Computed values

BBeFe<sub>4</sub> in P4/nbm by r2SCAN meta-GGA -> volume 9.7 Å³/atom
ErInRh in P-62m by GGA-PBE (remark: 4f moments left out) -> net magnetic moment 0.00 μB/atom
C<sub>2</sub>KNaPd in P3m1 by r2SCAN meta-GGA -> formation energy -0.01 eV/atom
B<sub>4</sub>EuOs in Cmmm by r2SCAN meta-GGA -> volume 10.5 Å³/atom